Simulation summary

PBEsol on r²SCAN geometries predicts that one impact of a neutral 25 eV Ar atom on hydroxylated (001) surface of monoclinic HfO2 with 7.6 bridging OH per nm² (incident along the normal, aimed at a point 0.1 Å from the highest Hf atom, on a line that passes 1.83 Å from O at the top and 1.78 Å from O 0.3 Å below the top, slab at 0 K) (remark: not checked against measurements; one trajectory, not a mean; too near zero to tell its sign) has a lasting energy change (of the relaxed slab and whatever left it, at rest, over the untouched slab and the free projectile) of 0.05 eV. rev-vdW-DF2 predicts that NH(CH3)2 adsorbed on clean Cu(110) (adsorbed as the whole molecule, 0.93 per square nanometre) (remark: the same calculation in r2SCAN+rVV10 missed its lab check) has an adsorption energy (negative if bound) of -1.10 eV. HSE06 ΔSCF gives an O atom (bonded to 1 H at 0.96 Å, 1 Si at 1.80 Å and 1 Zr at 2.25 Å; bonded to the added H; 0.8 Å into the amorphous SiO2 from the interface) at interstitial H (charge +1; 1.0 Å into the amorphous SiO2 from the interface) in a stack of o-phase Hf0.5Zr0.5O2(100) on an amorphous SiO2 layer (remark: atoms' shifts narrowly missed their lab check; one small model of the interface; the alloy is an ordered stand-in) a core-level O 1s binding-energy shift (relative to the same atom without the defect) of 1.85 eV. r2SCAN predicts that an ordered alloy formed by replacing 1 out of every 8 In atoms with Cd in indium phosphide (InP) (space group F-43m) (charge-neutral In7CdP8 cell with F-43m symmetry, under [111] uniaxial tensile stress, remaining stresses zero) has a volume change (at 15% tensile strain) of 8.9 %, a volume change (at 17.5% tensile strain) of 11.2 %, a volume change (at 18.8% tensile strain) of 12.4 % and a volume change (at 20% tensile strain) of 14.3 %. r2SCAN gives an O atom (bonded to 1 Ga and 2 Zn; 2.88 Å from the defect) at interstitial H (charge -1; as a hydroxyl; nearest metals Ga at 2.4 Å, Ga at 2.6 Å, Zn at 2.6 Å, Zn at 2.8 Å and Zn at 3.0 Å) in amorphous Ga-Zn mixed oxide with a molar Ga-to-Zn ratio of 1:2 (remark: not checked against measurements; a learned potential made the glass; metals trap two of the electrons, and in HSE06 such forms are almost never as stable as charge +1; without the cell's charged background, about 0.2 eV higher per unit of positive charge; with the core hole its sign may differ) an initial-state O 1s binding-energy shift (relative to its element's mean in the defect-free film) of -0.19 eV and an initial-state O 1s binding-energy shift (relative to the same atom without the defect) of 0.04 eV. binary-encounter-Bethe (BEB) theory on Hartree-Fock orbitals with an ωB97M-V threshold predicts that gaseous Zn(NMe2) (name: (dimethylamido)zinc) (remark: not checked against measurements) has a total electron-impact ionization cross section at 8 eV of 0.0492 Å². r²SCAN+rVV10 predicts that the etch step (*Ge)Ge(OH)3 + HF(g) → *GeH + GeF(OH)3(g) (HF breaking the last Ge-Ge back bond; once the site has reacted with 2 H2O) on H-Ge(100) surface (2×1, 1 H on each dimer atom) (1.28 nm² supercell) (remark: not checked against measurements) has an adsorption energy before reaction (negative if bound) of -0.63 eV. rev-vdW-DF2//r²SCAN+rVV10 gives the reaction Zn* + 2 F* + THF(g) → Zn vacancy + ZnF2(THF)(g) at a top Zn atom (originally bonded to 5 F) on ZnF2(110) (1.65 nm² cell) (remark: not checked against measurements) an overall reaction energy per atom removed of 2.37 eV. LC-ωPBE-D3(BJ)/SMD//B3LYP-D4 gives the splitting of the Ge-Ge bond by HF under aqueous conditions in the Ge(GeH3)(OH)2-GeH3 cluster representing germanium (2 extra explicit H2O, [etchant] = 1 M, direct route, no adduct) (remark: this method missed its lab check; the change with temperature is unreliable; ωB97M-V's barriers for Ge and SiGe are far above those from measured etch rates) a log10 of the Eyring rate per bond in s⁻¹ (80 °C, 1 mol/L of etchant) of -11.8. HSE06 predicts that substitutional In on the Zr site in monoclinic ZrO2 (space group P21/c) (charge 0, spin 1/2, about C1 symmetry, nucleus: O with 2 Zr at 2.09 to 2.13 Å and 1 O at 2.33 Å, with the most spin) (remark: a lower, rearranged state exists) has an isotropic ¹⁷O hyperfine coupling a of -46.9 MHz, an axial ¹⁷O hyperfine coupling b (A∥ = a + 2b) of -101 MHz, a quadrupole coupling eQVzz/h of ¹⁷O of -12.1 MHz, a field-gradient asymmetry η of 0.28, a net spin on the atom (in its Voronoi cell) of 0.655 electrons and a net s spin on the atom (in its PAW sphere) of 0.011 electrons. r²SCAN on HSE06 geometries predicts that Ti on Si's site next to interstitial N in 4H-SiC (space group P63mc) (4H polytype, charge 0, spin 1/2, on the quasi-cubic site of Si, about Cs symmetry, nucleus: C with 1 N at 1.34 Å, 2 Si at 1.85 Å and 1 Ti at 2.05 Å, 1.34 Å from the atom with the most spin) (remark: in a test radical the isotropic part was over 25% off the all-electron value) has an isotropic ¹³C hyperfine coupling a of -5.93 MHz and an axial ¹³C hyperfine coupling b (A∥ = a + 2b) of 15.7 MHz. HSE06 predicts that oxygen vacancy with incorporated nitrogen near the interface between amorphous SiO2 and the amorphous InGaZnO4 beneath it (z = 3.1 Å into amorphous InGaZnO4, with z = 0 at interface 2) (remark: one site in one model; a lower structure may be missing; the passivant doesn't stay bonded at the defect; includes a wider rearrangement of the stack; an unsure charge correction; its depth differs with its charge; not checked against measurements) has a passivation reaction energy (negative if exothermic) exchanging atoms with N2 molecules (Fermi level at mid-gap of amorphous InGaZnO4) of 0.12 eV and a passivation reaction energy (negative if exothermic) from NH3, releasing 3/2 H2 (Fermi level at mid-gap of amorphous InGaZnO4) of 1.24 eV. PBEsol predicts that a Na adatom on Pt(100) (remark: the same calculation in r2SCAN+rVV10 missed its lab check on barriers) has a hopping diffusion barrier in the easiest direction of 0.168 eV. ωB97X-D3(BJ) predicts that gaseous Mo(NH2)2Cl3 has a dipole moment of 2.09 D. r2SCAN predicts that monolayer α-In2Se3-type In2SSe2 whose planes run S, In, Se, In, Se from the bottom (the polar form is the one with its fourfold metal below, in a form with sixfold metals and the middle anion off-centre, on the polar form's lattice) (remark: not checked against measurements) has an energy relative to the polar form of 15.95 meV per 5-atom cell. r²SCAN+rVV10//rev-vdW-DF2 predicts that PtCl2(CO)2 adsorbed on Si-terminated PtSi(011) (axes b < a < c) precovered with 3.8 CH3 per nm² (1.58 nm² cell) (remark: the same calculation in rev-vdW-DF2 missed its lab check on clean surfaces; the layer rearranges into a higher form than its reference, and a lower one may exist; an adsorbed state may be short-lived; it may split as it lands; a pose with a barely broken bond is lower) has a change in adsorption energy from the clean surface (positive if weaker) of 1.26 eV. r2SCAN predicts that an O atom (bonded to 1 In and 2 Ga; 2.96 Å from the defect) at interstitial H (charge -1; as a hydroxyl; nearest metals Ga at 2.5 Å, In at 2.7 Å, In at 2.8 Å, In at 3.2 Å and Ga at 3.2 Å) in amorphous indium gallium zinc oxide with an atomic ratio of In:Ga:Zn = 1:4:1 (remark: such values missed their lab check; a learned potential made the glass; metals trap two of the electrons, and in HSE06 such forms are almost never as stable as charge +1) has a quadrupole coupling C_Q of ¹⁷O of 5.49 MHz and a field-gradient asymmetry η of 0.05. HSE06 ΔSCF on r²SCAN geometries gives an O atom (of a hydroxyl; neighbours Ga at 1.94 Å (which has 5 O), In at 2.32 Å (6 O), In at 2.59 Å (5 O); H at 0.970 Å; 0.97 Å from the defect) at interstitial H (charge -1; as a hydroxyl; nearest metals Ga at 2.3 Å, Ga at 2.6 Å, In at 2.6 Å, In at 2.9 Å and Ga at 3.1 Å) in amorphous In-Ga oxide (In:Ga = 1:1) (remark: a learned potential made the glass; metals trap two of the electrons, and in HSE06 such forms are almost never as stable as charge +1; includes a lasting rearrangement of the glass; without the cell's charged background, about 0.2 eV higher per unit of positive charge) a core-level O 1s binding-energy shift (relative to its element's mean in the defect-free film) of 1.80 eV. r²SCAN+rVV10 predicts that the etch step (*N)2(*NH)SiCl + HCl(g) → (*N)(*NH)SiCl2 + *NH (HCl breaking the Si-N back bond (to *N)) on β-Si3N4(0001) with 6.0 Cl and 6.0 NH per nm² (1.50 nm² cell) (remark: one edge is a state of the slab's back) has a highest occupied level of the slab (before the step, relative to vacuum) of -6.42 eV and a lowest unoccupied level of the slab (before the step, relative to vacuum) of -1.85 eV. RPBE on r²SCAN geometries predicts that a recoiling O atom in InGaZnO4 (layered, Ga/Zn-ordered structure, axes b < a < c, bonded to 2 Ga and 2 Zn, 182-atom cell at 0 K, kicked along [1 -0.3 -0.75], 42° from pointing at a bonded neighbour, on a line that passes 0.3 Å from the O atom 2.6 Å ahead, one trajectory after a recoil of 24.8 eV) (remark: not checked against measurements) has an energy stored in the relaxed damage of 5.44 eV. r2SCAN predicts that a W interstitial in α-Al2O3 (space group R-3c) (total spin moment of 0 μB in the 0 charge state and 1 μB in the -1 charge state) (remark: one charge is never the lowest (negative U); this method missed its lab check) has a transition level above valence band (0/-1) of 6.55 eV and a transition level below conduction band (0/-1) of 0.60 eV. rev-vdW-DF2//r²SCAN+rVV10 predicts that CF4 adsorbed on fluorinated rutile SnO2(110) with 4.7 terminal and 4.7 bridging F per nm² (adsorbed as the whole molecule, 0.78 per square nanometre) (remark: not checked against measurements; depends on the slab's thickness) has an adsorption energy (negative if bound) of -0.15 eV. rev-vdW-DF2 predicts that an ordered monolayer of the carboxylic acid C13H23F3O2 (R-COOH → RCOO* + ½ H2, R = 12,12,12-trifluorododecyl) on bare Ni(111) (remark: not checked against measurements; a small difference, which magnifies errors) has a reaction energy per added molecule (on going from 3.21 to 3.85 per nm², negative if favourable) of -1.7 eV and a reaction energy per added molecule (on going from 3.85 to 4.81 per nm², negative if favourable) of -1.8 eV. HSE06 gives substitutional Pt adjacent to substitutional Se in diamond cubic Si (space group Fd-3m) (lowest-energy configuration for each charge state) (remark: the spin is unsure) a relaxation volume (charge 0) of 1.8 Å³, a slope of the formation energy with tensile biaxial strain in the (001) plane (charge 0, minimum over orientations) of -55 meV/%, a slope of the formation energy with tensile biaxial strain in the (001) plane (charge 0, maximum over orientations) of 68 meV/%, a slope of the formation energy with tensile strain under uniaxial stress along [110] (charge 0, minimum over orientations) of -57 meV/% and a slope of the formation energy with tensile strain under uniaxial stress along [110] (charge 0, maximum over orientations) of 121 meV/%. HSE06 ΔSCF on r²SCAN geometries gives an O atom (neighbours Ga at 1.89 Å (which has 4 O), Ga at 1.90 Å (3 O), In at 2.14 Å (5 O), In at 2.45 Å (6 O); 2.51 Å from the defect) at an O vacancy holding one H (charge +1; as H on metal; the missing O was bonded to 2 In and 2 Ga; nearest metals Ga at 1.8 Å, Ga at 2.1 Å, In at 2.5 Å, In at 2.6 Å and In at 3.6 Å) in amorphous In-Ga-Zn oxide (In:Ga:Zn = 3:2:1) (remark: not checked against measurements; a learned potential made the glass; without the cell's charged background, about 0.2 eV higher per unit of positive charge) a core-level O 1s binding-energy shift (relative to its element's mean in the defect-free film) of 0.91 eV. r²SCAN+rVV10//rev-vdW-DF2 gives solid Lu(diglyme)(hfac)3 (molecular crystal, space group Pna21, 4 formula units per primitive cell, hypothetical packing copied from the Tb analogue) (remark: the same calculation in rev-vdW-DF2 missed its lab check on differences between like compounds) a static sublimation energy (no vibrations) of 170.3 kJ/mol and a sublimation enthalpy at 298 K (estimated as the static energy minus 2RT) of 165.3 kJ/mol. r²SCAN+rVV10 gives the band of the symmetric Si-C stretch of CH3 bonded to Si (one mode per cell) at the reacting site after the step SiHMe3 → SiMe3* + H* on bare Ir(111) (1.0 nm² cell) (remark: not checked against measurements; the product may have lower forms) an infrared intensity (per cell, field normal to the surface) of 10 km/mol. PW6B95-D3(BJ)//ωB97X-D3(BJ) gives the product complex of the gas-phase ligand exchange Ir(Me-amd)(CO)2 + Al(CH3)3 → Ir(CH3)(CO)2 + Al(Me-amd)(CH3)2 (singlet; Me-amd: N,N'-dimethylacetamidinate) (remark: not checked against measurements) an enthalpy at 298 K relative to the separated reactants of -166.7 kJ/mol. RPBE gives a Si dangling bond (backed by three O) near the interface of SiO2 on Si0.75Ge0.25(110) strained to Si (4.3 Å into the amorphous SiO2 from interface 2, total charge 0, reaction: Si-H + HCl → Si-Cl + H2) (remark: one path at one site in one model; not checked against measurements) a reverse barrier of 2.49 eV. optB88-vdW//rev-vdW-DF2 predicts that the reaction Ru(C6H6)(chd)* → Ru(cyclo[CH2CHCHCHCHCH])(C6H6)* + H* on Al-terminated RuAl(100) precovered with 16.1 H per nm² (1.61 nm² cell, chd: 1,3-cyclohexadiene) (remark: the same calculation in rev-vdW-DF2 missed its lab check on clean surfaces' barriers; DFT didn't follow the whole path; it binds differently on the clean surface) has an energy of the transition state less that on the clean surface, both relative to the gas of 0.06 eV. RPBE on r²SCAN geometries predicts that Ta diffusion via vacancies in cubic ScAl intermetallic (space group Pm-3m) (occupying the Al lattice site, associated with a missing Al atom) (remark: not checked against measurements) has a solute-vacancy binding energy (positive if they attract) of -0.12 eV. r²SCAN on r²SCAN+rVV10 geometries predicts that a surface Co atom (bonded to 5 Si, and to O of the adsorbate; 0.5 Å below the adsorbate-free surface's top heavy atom) beside reacted RuO4 (split into O3Ru (on Co and Si) and O (on Co and Si)) on adsorbate-free (111) surface of CoSi2 with Si/Co/Si as its top three atomic layers (at a coverage of 0.91/nm²) (remark: other products may be lower) has a Bader charge of Co (ground state) of -0.43 e and a Bader charge of Co (with the core hole, counting its charge) of -0.28 e.